Simulation summary

Calculations on the Mn$_3$CoAs$_3$ (111) surface (Pnma, No. 62) with r2SCAN yield a surface formation energy of 0.85 J/m².
Calculations on the Li$_5$IrPd$_4$In$_6$ (331) surface (F$\bar{4}$3m, No. 216) with r2SCAN+rVV10 yield a surface formation energy of 1.09 J/m².
Calculations on the Y$_2$C (0001) surface (P$\bar{3}$m1, No. 164) with r2SCAN yield a surface formation energy of 0.76 J/m².
With r2SCAN, we obtain for the Na$_4$B$_2$O$_5$ (111) surface (C2/c, No. 15) a surface formation energy of 0.21 J/m².
Calculations on the ordered ZnSe$_{0.75}$S$_{0.25}$ (11$\bar{2}$3) surface (R3m, No. 160) with r2SCAN yield a surface formation energy of 0.59 J/m².
With r2SCAN+rVV10, we obtain for the Ti$_5$Ru$_{10}$Sn$_2$Si$_3$ (101) surface (C2/m, No. 12) a surface formation energy of 2.74 J/m².
Calculations on the C$_{51}$O (01$\bar{1}$2) surface (R3, No. 146) with r2SCAN (remark: may be polar) yield a surface formation energy of 4.30 J/m².
With r2SCAN, we obtain for the Al$_7$CrO$_{12}$ (12$\bar{3}$2) surface (R$\bar{3}$, No. 148) a surface formation energy of 2.01 J/m².
With r2SCAN+rVV10, we obtain for the HoErWB$_6$ (010) surface (Pbam, No. 55) a surface formation energy of 2.70 J/m².
Calculations on the Sc$_4$ZrNb$_3$Al$_6$ (0001) surface (P6mm, No. 183) with r2SCAN yield a surface formation energy of 1.80 J/m².
With r2SCAN, we obtain for the L21 YPd$_2$Sn (331) surface a surface formation energy of 1.19 J/m².
With r2SCAN+rVV10, we obtain for the CaYSi$_2$Te$_6$ (2$\bar{1}$1) surface (P$\bar{1}$, No. 2) a surface formation energy of 0.40 J/m².